Computed values

r2SCAN meta-GGA run on LuCuSb2 (P4/nmm) finished: Bader volume averaged over Lu sites = 15.7 Å3, Bader volume averaged over Cu sites = 14.9 Å3, Bader volume averaged over Sb sites = 28.7 Å3
r2SCAN+rVV10 run on C15H14N4O6 (P-1) finished: Bader volume averaged over C sites = 9.4 Å3, Bader volume averaged over H sites = 5.8 Å3, Bader volume averaged over O sites = 14.9 Å3, Bader volume averaged over N sites = 10.2 Å3
r2SCAN+rVV10 run on Tl2AgPbBr6 (P21/c) finished: Bader volume averaged over Tl sites = 31.2 Å3, Bader volume averaged over Ag sites = 18.1 Å3, Bader volume averaged over Pb sites = 22.6 Å3, Bader volume averaged over Br sites = 35.3 Å3
r2SCAN meta-GGA run on Ca3Pd5Ga2 (P4/mbm) finished: Bader volume averaged over Ca sites = 13.6 Å3, Bader volume averaged over Pd sites = 24.6 Å3, Bader volume averaged over Ga sites = 14.5 Å3